Calculated properties

BaCa5Sr2Ta4O18 in P-6, #174; GGA-PBEsol; cell volume per atom 15 Å^3/atom
Ti2CGe MAX phase in P6_3/mmc, #194, (10-10) in-plane biaxial strain of +1.5%, no out-of-plane cell relaxation; HSE03; DOS near E_F (about ±0.2 eV) 0.326 states/eV per atom; elastic strain energy 7.722 meV/atom; direction-averaged in-plane stress σ_ip (positive for tension) 6.036 GPa
CaHN in I4mm, #107; GGA-PBEsol; ε(0) 15
CuPSe in Pmn21; r²SCAN; E_f 0.0 eV per atom
Li2TlSbBr6 in R-3, #148; LDA; cell volume per atom 30 Å^3/atom
HfNi4Al3 intermetallic in P4/mmm, #123; GGA-PBEsol; DOS near E_F (about ±0.2 eV) 0.487 states/eV per atom; Voigt–Reuss–Hill shear modulus 68.75 GPa; polycrystalline Young's modulus (Hill) 181.8 GPa; C11 280.5 GPa; C12 77.56 GPa; C13 149.4 GPa
Cu2NiSiSe2Te2 in C2, #5; r2SCAN+rVV10; cell volume per atom 22 Å^3/atom
magnesium yttrium silicide (Mg2YSi2) in P4/mmm, #123, biaxially strained by -0.8% in the (001) plane; HSE06; cell volume per atom 20 Å^3/atom